Simulation summary

| compound | system | functional | remark | result |
|---|---|---|---|---|
| non-crystalline HfO2 with 6.7 surface OH groups per square nanometer | reaction O-H* + GaMe3 → O-GaMe2* + CH4 (GaMe3 = trimethylgallium) at a full inhibitor layer of aniline (bound by aniline + OH* → C6H6N* + H2O; 4.2 per nm²), 1.19 nm² surface unit cell | r²SCAN+rVV10 | one patch of a glass that a learned potential made | TS bond length of the reacting H–C pair 1.35 Å; TS bond length of the reacting Ga–O pair 2.03 Å; TS bond length of the reacting O–H pair 1.30 Å; TS bond length of the reacting Ga–C pair 2.16 Å |
| TiN(111) with a full monolayer of O at the next-layer N lattice sites and 1/3 ML H bonded to O | reaction O-H* + MoO2(acac)2 → O-MoO2(acac)* + Hacac (MoO2(acac)2 = bis(acetylacetonato)dioxomolybdenum), 1.62 nm² surface unit cell | optB88-vdW//r²SCAN+rVV10 | not checked against measurements; a structure isn't fully relaxed; other bonds change too | energy of the adsorbed products relative to the separated reactants -1.37 eV; energy required to desorb the gaseous product 1.26 eV |